Simulation summary

bare (111)-oriented rhodium surface, surface Rh atom (bonded to 9 Rh, and to 2 C of the adsorbate; 0.2 Å above the adsorbate-free surface's top heavy atom; one of 2 alike) beside the adsorbed product of the step RuCp2 → Ru(C5H5)* + C5H5*, adsorption density 1.01 nm⁻² by PBEsol ΔSCF on r²SCAN+rVV10 geometries (remark: its lab check passed, but had no case like this; the product may have lower forms) => BE(Rh 3d5/2) relative to the Fermi edge with single-line experimental calibration 307.16 eV, Rh 3d5/2 binding energy shift relative to the substrate peak -0.05 eV